First-principles data

r2SCAN molecular dynamics run on aluminium trifluoride (AlF3), PKA on the Al sublattice, α-AlF3, 6 F neighbours, 176-atom supercell at 0 K, PKA direction [0.3 0.7 -1 0.59], 9° from the closest bond direction, impact parameter 0.3 Å with the F atom 1.8 Å ahead, single trajectory at E_PKA = 67.5 eV finished: time of maximum potential energy = 70.2 fs, displacement of the primary knock-on atom from its lattice site at maximum potential energy = 3.24 angstrom, shortest Al-Al interatomic distance in the supercell during the trajectory = 2.42 angstrom, shortest Al-F interatomic distance in the supercell during the trajectory = 1.01 angstrom, shortest F-F interatomic distance in the supercell during the trajectory = 1.37 angstrom
DD-PBE0 on HSE06 geometries run on cubic diamond (carbon), substitutional Y dopant (Y_C), charge +2, spin 3/2, about C3v symmetry, nucleus: C with 4 C at 1.51 to 1.57 Å and 1 Y at 2.39 Å, 1.51 Å from the atom with the most spin, mean of 3 alike (remark: the ground state is unsure) finished: ¹³C isotropic hyperfine parameter a_iso = -4.09 MHz, dipolar ¹³C hyperfine coupling constant T (A∥ = a_iso + 2T) = 0.87 MHz, Voronoi atomic spin population ρ = 0.010 electrons
r2SCAN meta-GGA run on diffusion of cobalt atoms along the Σ9 coincidence-site-lattice symmetric tilt boundary (114)[1-10] in fcc copper (remark: this method missed its lab check) finished: activation energy for migration of the Co–vacancy pair on Cu sites along [1-10] = 0.61 eV, activation energy for migration of the Co–vacancy pair on Cu sites along [22-1] = 0.71 eV, Co interstitial(cy) migration barrier along [1-10] = 0.53 eV, Co interstitial(cy) migration barrier along [22-1] = 0.63 eV
r2SCAN+rVV10 run on hydroxylated bixbyite Y2O3(111) (3.1 bridging OH nm⁻²) after exchange of 3.1 OH nm⁻² for Br, removal of one surface atom as YBr3(g), 1.94 nm^2 surface supercell (remark: not checked against measurements; an upper bound) finished: E_removal (easiest site found, any ligands from the surface) = 8.45 eV
r2SCAN+rVV10 on rev-vdW-DF2 geometries run on bare rutile GeO2(110), ordered monolayer of the thiol C4H10S (R-SH → RS* + H*, R = butyl, H* on a surface anion), 2.8 molecules per nm², 1 per cell (remark: this kind of calculation missed its lab check; sensitive to the slab's thickness; such changes were mostly too negative) finished: coating-induced work function change Δφ from the vacuum level shift under flat-band conditions = -1.76 eV
DLPNO-CCSD(T)/CBS//B3LYP-D4 plus ωB97M-V/SMD solvation run on aqueous-phase scission of the silicon–nitrogen bond in SiF3-N(CH3)SiH3 (a molecular model for SiCN) by the OH⁻ ion, explicit solvation by 3 further H2O, 1 mol dm⁻³ etchant, by an associative mechanism (remark: this method missed its lab check; ωB97M-V's Si-N barriers are far below those from measured etch rates) finished: ΔG‡ at 25 °C (maximum rise in G from the reactants or any prior minimum) = 48.8 kJ mol⁻¹, log10 of the pseudo-first-order Eyring rate constant per bond in s⁻¹ at 25 °C and 1 mol/L etchant = 4.2
B2GP-PLYP-D3(BJ)//ωB97X-D3(BJ) run on gas-phase ion-pair formation e⁻ + BBr3(NHMe2) → BBr2(NHMe2)⁺ + Br⁻ + e⁻ (remark: not checked against measurements) finished: 0 K thermochemical threshold energy = 6.13 eV
r2SCAN+rVV10 run on initially bare Si(111), with adatoms and rest atoms (2×2), after adsorbing 7.8 HBr per nm², 1.53 nm² cell (remark: a rebuilt layer, which a real surface needn't reach) finished: mean Bader charge before the modification (lifted surface Si bonded to 2 Br and 1 H of the added atoms) = -0.49 e, mean Bader charge after the modification (lifted surface Si bonded to 2 Br and 1 H of the added atoms) = 1.91 e, mean length of the intact back bonds to Si before the modification (lifted surface Si bonded to 2 Br and 1 H of the added atoms) = 2.389 Å, mean length of the intact back bonds to Si after the modification (lifted surface Si bonded to 2 Br and 1 H of the added atoms) = 2.378 Å